First-principles data

1T-HfS<sub>2</sub> (P-3m1), interstitial Ni by HSE06 -> d<sub>min</sub>(Ni–S), q = +2 2.48 angstrom, d<sub>min</sub>(Ni–S), q = +1 2.27 angstrom, d<sub>min</sub>(Ni–S), q = 0 2.21 angstrom